Simulation summary

Task: estimate the HSE06-D3(BJ)//r2SCAN+rVV10 result for the reaction Si2H6 → SiH2(SiH3)* + H* on Ge(100)-(2×1), with one H on each dimer atom (1.28 nm² cell) (remark: r2SCAN+rVV10 missed its lab check on barriers).
Answer: activation barrier relative to the adsorbed state 2.00 eV and transition-state energy referenced to the reactants at infinite separation 1.43 eV